gaseous CFCl (name: chlorofluoromethylene) was studied in ωB97M-V without VV10//ωB97X-D3(BJ), where its electric dipole moment equals 0.80 D and its mean electronic polarisability at zero frequency equals 4.51 Å³. an isolated pair of neutral Sr and Pd atoms (lowest electronic state found, positive if the Pd end is positive) was studied in scalar-relativistic r²SCAN, where its dipole at 0.3 Å internuclear separation equals 2.13 D, its dipole at 0.35 Å internuclear separation equals 1.49 D, its dipole at 0.4 Å internuclear separation equals -0.05 D, its dipole at 0.45 Å internuclear separation equals -1.47 D, its dipole at 0.5 Å internuclear separation equals -2.79 D and its dipole at 0.6 Å internuclear separation equals -3.65 D. Within ωB97M-V without VV10//ωB97X-D3(BJ), gaseous IrH(PF3)4 (name: hydridotetrakis(trifluorophosphine)iridium) is found to have an electric dipole moment of 0.46 D. gaseous Cu(acac)(CO) (name: (acetylacetonato)(carbonyl)copper) was studied in ωB97M-V without VV10//ωB97X-D3(BJ), where its electric dipole moment equals 0.52 D. gaseous MoO2(N(SiH3)2)Br was studied in ωB97X-D3(BJ), where its electric dipole moment equals 3.27 D. Within ωB97M-V without VV10//ωB97X-D3(BJ), gaseous Ru(CO)3(py) (name: tricarbonyl(pyridine)ruthenium) is found to have an electric dipole moment of 7.90 D. gaseous YCl3(C2H4) (name: trichloro(ethylene)yttrium) was studied in ωB97M-V without VV10//ωB97X-D3(BJ), where its electric dipole moment equals 3.88 D. Within PBE0-D3(BJ), gaseous SiH3(Me-amd) (Me-amd: N,N'-dimethylacetamidinato) is found to have a molecular dipole moment of 3.12 D, a HOMO energy level of -6.31 eV, a calculated HOMO-LUMO separation of 5.96 eV, an E_ZPE of 412.2 kJ/mol, a S° at T = 298 K of 409 J/(mol K) and a harmonic ν̃ of the most intense IR band of 1726 cm^-1. Within scalar-relativistic r²SCAN, an isolated pair of neutral Co and Ag atoms (lowest electronic state found, positive if the Ag end is positive) is found to have a dipole at 0.7 Å internuclear separation of 1.26 D, a dipole at 0.8 Å internuclear separation of 1.18 D, a dipole at 0.9 Å internuclear separation of 1.39 D, a dipole at 1 Å internuclear separation of 0.86 D, a dipole at 1.1 Å internuclear separation of 0.56 D and a dipole at 1.2 Å internuclear separation of 0.54 D. Within PBE0-D3(BJ), gaseous HfCp2(NEtMe)2 is found to have a molecular dipole moment of 0.59 D, a HOMO energy level of -5.26 eV, a calculated HOMO-LUMO separation of 4.93 eV, an E_ZPE of 1024.4 kJ/mol, a S° at T = 298 K of 619 J/(mol K) and a harmonic ν̃ of the most intense IR band of 2979 cm^-1. Within PBE0-D3(BJ), gaseous Si(tBu)F3 is found to have a molecular dipole moment of 2.61 D, a HOMO energy level of -8.75 eV, a calculated HOMO-LUMO separation of 8.47 eV, an E_ZPE of 344.5 kJ/mol, a S° at T = 298 K of 393 J/(mol K) and a harmonic ν̃ of the most intense IR band of 958 cm^-1. gaseous CoEt(CO)3 (name: tricarbonyl(ethyl)cobalt) was studied in ωB97M-V without VV10//ωB97X-D3(BJ), where its electric dipole moment equals 2.28 D. Within ωB97M-V without VV10//ωB97X-D3(BJ), gaseous BFI2 (name: fluorodiiodoborane) is found to have an electric dipole moment of 0.45 D. Within scalar-relativistic r²SCAN, an isolated pair of neutral Be and Al atoms (lowest electronic state found, positive if the Al end is positive) is found to have a dipole at 2 Å internuclear separation of -0.30 D and a dipole at 2.2 Å internuclear separation of -0.25 D. gaseous Mo(CH2CHCH2)(SiH2Cl)CpCl(CO) was studied in ωB97X-D3(BJ), where its electric dipole moment equals 6.52 D. gaseous GaEt3(NHMe2) was studied in PBE0-D3(BJ), where its molecular dipole moment equals 4.14 D, its HOMO energy level equals -6.19 eV, its calculated HOMO-LUMO separation equals 5.74 eV, its E_ZPE equals 760.4 kJ/mol, its S° at T = 298 K equals 541 J/(mol K) and its harmonic ν̃ of the most intense IR band equals 3094 cm^-1. gaseous RuH(O)F3 was studied in ωB97X-D3(BJ) (remark: a species has a lower, rearranged form), where its electric dipole moment equals 2.66 D. Within ωB97M-V without VV10//ωB97X-D3(BJ), gaseous ZnHEt (name: ethylhydridozinc) is found to have an electric dipole moment of 0.56 D. Within ωB97X-D3(BJ), gaseous RuH(CH2CHCHCH2)(SiH3)(CO)2 is found to have an electric dipole moment of 2.35 D. gaseous [Zr(NH2)4]2 was studied in PBE0-D3(BJ), where its molecular dipole moment equals 2.00 D, its HOMO energy level equals -6.39 eV, its calculated HOMO-LUMO separation equals 5.77 eV, its E_ZPE equals 529.0 kJ/mol, its S° at T = 298 K equals 594 J/(mol K) and its harmonic ν̃ of the most intense IR band equals 662 cm^-1. Within ωB97X-D3(BJ), gaseous Ti(CH3NCH2)(N(CH3)2)2Cp is found to have an electric dipole moment of 4.36 D. a two-atom system of uncharged S and Pt in free space (μ < 0 if Pt is δ−, lowest-energy electronic solution found) was studied in scalar-relativistic r²SCAN, where its dipole at 0.3 Å internuclear separation equals -5.09 D, its dipole at 0.35 Å internuclear separation equals -3.23 D, its dipole at 0.4 Å internuclear separation equals -2.43 D, its dipole at 0.45 Å internuclear separation equals -1.95 D, its dipole at 0.5 Å internuclear separation equals -1.35 D and its dipole at 0.6 Å internuclear separation equals 0.19 D. gaseous ReHCl4 was studied in ωB97X-D3(BJ), where its electric dipole moment equals 0.05 D. Within scalar-relativistic r²SCAN, a two-atom system of uncharged I and Bi in free space (μ < 0 if Bi is δ−, lowest-energy electronic solution found) is found to have a dipole at 1.5 Å internuclear separation of -1.59 D, a dipole at 1.6 Å internuclear separation of -1.61 D, a dipole at 1.8 Å internuclear separation of -1.44 D, a dipole at 2 Å internuclear separation of -0.98 D, a dipole at 2.2 Å internuclear separation of -0.29 D and a dipole at 2.4 Å internuclear separation of 0.53 D.